Computed values

Formula, System, Method, Remark, Result
clean Ru(0001), "reaction [C5H6O2]H* + HfCp(OMe)3 → [C5H6O2]Hf(C5H5)(OMe)2* + MeOH (HfCp(OMe)3 = (cyclopentadienyl)trimethoxohafnium) at a full inhibitor layer of acetylacetone (enol) (bound by Hacac → C5H7O2* + ½ H2; 2.5 per nm²), 1.57 nm² cell, gas at 10 Pa", transition-state theory on rev-vdW-DF2//r²SCAN+rVV10, not checked against measurements; with estimated vibrations, "log10(net TOF / s⁻¹) at 150 °C, without competing reactions -8.1; log10(net TOF / s⁻¹) at 250 °C, without competing reactions -7.7; log10(net TOF / s⁻¹) at 350 °C, without competing reactions -7.4"
a-SiO2 (4.1 OH/nm²), "reaction [C4H12NSi]* + Mo(cht)(CO)3 → [C4H12NSi]Mo(cht)(CO)2* + CO (Mo(cht)(CO)3 = tricarbonyl(cycloheptatriene)molybdenum) at a full inhibitor layer of bis(dimethylamino)dimethylsilane (bound by SiMe2(NMe2)2 + H* → SiC4H12N* + C2H7N; 2.1 per nm²), less one molecule per cell,, 1.45 nm² cell, gas at 10 Pa", transition-state theory on r²SCAN+rVV10, "not checked against measurements; a lower path may exist; from a constrained structure, not a true saddle; one patch of a glass that a learned potential made; the constraint may raise the top; the reference layer relaxed to a lower form; the slab has a lower form; with estimated vibrations", "log10(net TOF / s⁻¹) at 150 °C, without competing reactions -15.5; log10(net TOF / s⁻¹) at 250 °C, without competing reactions -12.8; log10(net TOF / s⁻¹) at 350 °C, without competing reactions -11.0"
amorphous Al2O3 with 7.2 OH per nm², "reaction O-H* + MoO2Cl2 → O-MoO2Cl* + HCl at a full inhibitor layer of HCOOH (bound by HCOOH + OH* → CHO2* + H2O; 4.5 per nm²), less one molecule per cell,, 1.11 nm² cell, gas at 10 Pa", transition-state theory on ωB97M-V//r²SCAN+rVV10, not checked against measurements; an unconfirmed saddle; one patch of a glass that a learned potential made; the slab has a lower form; with estimated vibrations, "log10(net TOF / s⁻¹) at 250 °C, without competing reactions -4.4; log10(net TOF / s⁻¹) at 400 °C, without competing reactions -3.5; log10(net TOF / s⁻¹) at 550 °C, without competing reactions -2.9"
clean W(110), "reaction [C6H13S]* + HfCl4 → Cl* + [C6H13S]HfCl3 at a full inhibitor layer of hexanethiol (bound by HexSH → C6H13S* + ½ H2; 6.1 per nm²), 1.48 nm² cell, gas at 10 Pa", transition-state theory on optB88-vdW//r²SCAN+rVV10, not checked against measurements; a higher saddle may lie on the way; an unconfirmed saddle; with estimated vibrations, "log10(net TOF / s⁻¹) at 150 °C, without competing reactions -30.5; log10(net TOF / s⁻¹) at 250 °C, without competing reactions -24.9; log10(net TOF / s⁻¹) at 350 °C, without competing reactions -21.0"
clean Mo(110), "reaction Mo(NMe2)4 → C8H23MoN4* + H* (by C-H scission; Mo(NMe2)4 = tetrakis(dimethylamido)molybdenum) at a full inhibitor layer of aniline (bound by aniline → C6H6N* + ½ H2; 2.6 per nm²), 1.54 nm² cell, gas at 10 Pa", transition-state theory on rev-vdW-DF2//r²SCAN+rVV10, "not checked against measurements; an unconfirmed saddle; assumes that the H is carried off; other bonds change too; the inhibitors move aside, over an unknown barrier; with estimated vibrations", "log10(net TOF / s⁻¹) at 150 °C, without competing reactions -20.2; log10(net TOF / s⁻¹) at 250 °C, without competing reactions -17.4; log10(net TOF / s⁻¹) at 350 °C, without competing reactions -15.4"
"amorphous MoO3 with an OH density of 4.1 nm⁻², as a model of native Mo oxide", "reaction O-H* + Ru(EtCp)(NC4H4) → O-Ru(NC4H4)* + EtCpH (Ru(EtCp)(NC4H4) = (ethylcyclopentadienyl)(pyrrolyl)ruthenium), 1.46 nm² cell, gas at 10 Pa", transition-state theory on r²SCAN+rVV10, this method missed its lab check on sticking probabilities; one patch of a glass that a learned potential made; with estimated vibrations, "log10(net TOF / s⁻¹) at 150 °C, without competing reactions -7.4; log10(net TOF / s⁻¹) at 250 °C, without competing reactions -4.1; log10(net TOF / s⁻¹) at 350 °C, without competing reactions -3.4; log10(net TOF / s⁻¹) at 450 °C, without competing reactions -3.0"
a-HfO2 (6.7 OH/nm²), "reaction [C6H5N]H* + Ru(EtCp)2 → [C6H5N]Ru(EtCp)* + EtCpH (Ru(EtCp)2 = bis(ethylcyclopentadienyl)ruthenium) at a full inhibitor layer of aniline (bound by aniline + OH* → C6H6N* + H2O; 4.2 per nm²), less one molecule per cell,, 1.19 nm² cell, gas at 10 Pa", transition-state theory on ωB97M-V//r²SCAN+rVV10, not checked against measurements; one patch of a glass that a learned potential made; with estimated vibrations, "log10(net TOF / s⁻¹) at 150 °C, without competing reactions -28.9; log10(net TOF / s⁻¹) at 250 °C, without competing reactions -23.7; log10(net TOF / s⁻¹) at 350 °C, without competing reactions -20.2"
a-Si3N4 with 4.3 NH2/nm² and 4.3 NH/nm², "reaction BuCCH → C6H9* + H* (by C-H scission, opening one of the surface's Si-N bonds; BuCCH = 1-hexyne), 1.16 nm² cell, gas at 10 Pa", transition-state theory on rev-vdW-DF2//r²SCAN+rVV10, "this method missed its lab check on sticking probabilities; its edge-sharing tetrahedra may be unusually reactive; one patch of a glass that a learned potential made; the product can fall back, so it assumes a further step that takes 1 s; the slab has a lower form", "log10(net TOF / s⁻¹) at 150 °C, without competing reactions -12.3; log10(net TOF / s⁻¹) at 250 °C, without competing reactions -10.5; log10(net TOF / s⁻¹) at 350 °C, without competing reactions -10.8; log10(net TOF / s⁻¹) at 450 °C, without competing reactions -11.1"
bare Pt(111), "reaction HfCpCl3 → Hf(C5H5)Cl2* + Cl* (HfCpCl3 = trichloro(cyclopentadienyl)hafnium), 1.07 nm² cell, gas at 10 Pa", transition-state theory on r²SCAN+rVV10, "this method missed its lab check on sticking probabilities; its electronic state is in doubt; the product can fall back, so it assumes a further step that takes 1 s", "log10(net TOF / s⁻¹) at 150 °C, without competing reactions 2.2; log10(net TOF / s⁻¹) at 250 °C, without competing reactions 1.9; log10(net TOF / s⁻¹) at 350 °C, without competing reactions 1.7; log10(net TOF / s⁻¹) at 450 °C, without competing reactions 0.2"
clean Cu(111), "reaction HfCp(NMe2)3 → Hf(C5H5)(NMe2)2* + NMe2* (HfCp(NMe2)3 = (cyclopentadienyl)tris(dimethylamido)hafnium) at a full inhibitor layer of butylamine (bound by BuNH2 → C4H10N* + ½ H2; 6.1 per nm²), less one molecule per cell,, 1.48 nm² cell, gas at 10 Pa", transition-state theory on optB88-vdW//r²SCAN+rVV10, "not checked against measurements; a surface atom is drawn up, over an unknown barrier; from a constrained structure, not a true saddle; its electronic state is in doubt; the final products' energy is unknown; with estimated vibrations", "log10(net TOF / s⁻¹) at 150 °C, without competing reactions -48.4; log10(net TOF / s⁻¹) at 250 °C, without competing reactions -40.2; log10(net TOF / s⁻¹) at 350 °C, without competing reactions -34.6"
clean TiN(100), "reaction Mo(C6H6)2 → C12H11Mo* + H* (by C-H scission, on the surface's metal atoms) at a full inhibitor layer of butanethiol (bound by BuSH → C4H9S* + ½ H2; 5.6 per nm²), 1.78 nm² cell, gas at 10 Pa", transition-state theory on optB88-vdW//r²SCAN+rVV10, "not checked against measurements; a structure isn't fully relaxed; from a constrained structure, not a true saddle; its electronic state is in doubt; the final products' energy is unknown; the inhibitors move aside, over an unknown barrier; the reference layer relaxed to a lower form; with estimated vibrations", "log10(net TOF / s⁻¹) at 150 °C, without competing reactions -78.4; log10(net TOF / s⁻¹) at 250 °C, without competing reactions -63.4; log10(net TOF / s⁻¹) at 350 °C, without competing reactions -53.2"
Si(100)-(2×1):H with one H per dimer atom, "reaction BuSH → SBu* + H* (by S-H scission, opening one of the surface's Si-Si bonds; BuSH = butanethiol), 1.18 nm² cell, gas at 10 Pa", transition-state theory on r²SCAN+rVV10, this method missed its lab check on sticking probabilities, "log10(net TOF / s⁻¹) at 150 °C, without competing reactions -13.2; log10(net TOF / s⁻¹) at 250 °C, without competing reactions -10.7; log10(net TOF / s⁻¹) at 350 °C, without competing reactions -9.0; log10(net TOF / s⁻¹) at 450 °C, without competing reactions -8.1"